Simulation summary

Formula & System & Functional & Remark & Isotropic ¹⁷O hyperfine coupling [MHz] & Principal ¹⁷O hyperfine value (smallest in size) [MHz] & Principal ¹⁷O hyperfine value (middle in size) [MHz] & Principal ¹⁷O hyperfine value (largest in size) [MHz] \\
\hline
amorphous InGaZnO4 & O atom (neighbours Ga at 1.85 Å (which has 4 O), Ga at 1.85 Å (4 O), In at 2.21 Å (5 O); 3.04 Å from the defect) at an O vacancy (charge +1; the missing O was bonded to 1 In and 3 Zn; nearest metals Zn at 1.9 Å, Zn at 2.1 Å, In at 2.1 Å, Zn at 2.5 Å and Ga at 3.3 Å) & LAK on r2SCAN geometries & not checked against measurements; a learned potential made the glass; it may ionize in a larger cell; this form is never the stable one in HSE06 & -40.9 & -34.3 & -34.4 & -53.8 \\
a-In–Ga–Zn–O with cation ratio In:Ga:Zn = 2:1:1 & O atom (neighbours Ga at 1.86 Å (which has 4 O), Ga at 1.93 Å (5 O), In at 2.20 Å (4 O); 3.37 Å from the defect) at an O vacancy (charge +1; the missing O was bonded to 2 In and 1 Ga; nearest metals In at 2.0 Å, In at 2.1 Å, Ga at 2.8 Å, Zn at 3.7 Å and Ga at 3.8 Å) & LAK on r2SCAN geometries & not checked against measurements; a learned potential made the glass; this form is never the stable one in HSE06 & -42.7 & -33.2 & -33.5 & -61.3 \\
amorphous Ga-Zn-O with Ga:Zn = 1:1 & O atom (neighbours Ga at 1.80 Å (which has 4 O), Ga at 1.81 Å (3 O); 3.43 Å from the defect) at an O vacancy holding one H (charge 0; as H on metal; the missing O was bonded to 1 Ga and 3 Zn; nearest metals Zn at 1.7 Å, Zn at 2.0 Å, Ga at 2.2 Å, Zn at 2.7 Å and Ga at 3.3 Å) & LAK on r2SCAN geometries & not checked against measurements; a learned potential made the glass; this form is never the stable one in HSE06 & -38.4 & -19.9 & -20.0 & -75.3 \\
a-In–Ga–Zn–O with cation ratio In:Ga:Zn = 5:1:6 & O atom (neighbours Ga at 1.82 Å (which has 4 O), Zn at 1.87 Å (4 O), Zn at 1.95 Å (5 O); 2.42 Å from the defect) at interstitial H (charge 0; as H on metal; nearest metals Zn at 1.6 Å, Zn at 1.8 Å, Zn at 2.4 Å, Zn at 3.2 Å and Zn at 3.3 Å) & r2SCAN & a learned potential made the glass; the structure isn't a minimum in HSE06; this form is never the stable one in HSE06 & -29.1 & -7.3 & -7.7 & -72.4 \\